Computed values

| compound | symmetry | case | functional | remark | highest phonon frequency at q = 0 for the cell used in the calculation [cm⁻¹] |
|---|---|---|---|---|---|
| KTlOSe | Pmm2 | - | SevenNet-0 (machine-learned potential) | - | 354.4 |
| Th2P2SeS | P4mm | 1 + 1 superlattice | MACE-MPA-0 (machine-learned potential) | - | 295.2 |
| MnNiSTe | P3m1 | - | SevenNet-l3i5 (machine-learned potential) | doubtful: it relaxed to a cell whose proportions differ from the given one's by over 8% | 288.5 |